Compound	Case	Functional	Remark	Result
amorphous SiO2 with 4.1 OH per nm²	MoO2Cl2 adsorbed on a full inhibitor layer of benzoic acid (bound by PhCOOH + OH* → C7H5O2* + H2O; 3.4 per nm²), 1.45 nm² cell	r²SCAN+rVV10	one patch of a glass that a learned potential made; the slab has a lower form	shortest distance from the molecule's Mo to an inhibitor's H 3.02 Å; net Bader charge of the adsorbed molecule -0.03 e
bare TiN(100) surface	MoO2Cl2 adsorbed on a full inhibitor layer of p-toluidine (bound by toluidine → C7H8N* + ½ H2; 5.6 per nm²), lateral cell area: 1.78 nm²	r²SCAN+rVV10	-	shortest distance from the molecule's Mo to an inhibitor's H 3.09 Å; height of the precursor's Mo above the undisturbed layer's top heavy atom 3.1 Å; net Bader charge of the adsorbed molecule -0.32 e
bare Mo(110)	MoO2Cl2 adsorbed on a full inhibitor layer of (dimethylamino)dimethyl(octyl)silane (bound by SiMe2(nOct)(NMe2) → SiC12H28N* + ½ H2; 2.6 per nm²), 1.54 nm² cell	r²SCAN+rVV10	the adsorbed precursor is ionized, so this holds only at about one per cell	shortest distance from the molecule's Mo to an inhibitor's H 2.96 Å; height of the precursor's Mo above the undisturbed layer's top heavy atom -2.9 Å; net Bader charge of the adsorbed molecule -0.69 e
bare tungsten(110)	MoO2Cl2 adsorbed on a full inhibitor layer of butanethiol (bound by BuSH → C4H9S* + ½ H2; 6.1 per nm²), less one molecule per cell,, lateral cell area: 1.48 nm²	r²SCAN+rVV10	it binds more strongly between the inhibitors; the adsorbed precursor is ionized, so this holds only at about one per cell; the reference layer relaxed to a lower form	shortest distance from the molecule's Mo to an inhibitor's H 2.89 Å; height of the precursor's Mo above the undisturbed layer's top heavy atom 0.7 Å; net Bader charge of the adsorbed molecule -0.58 e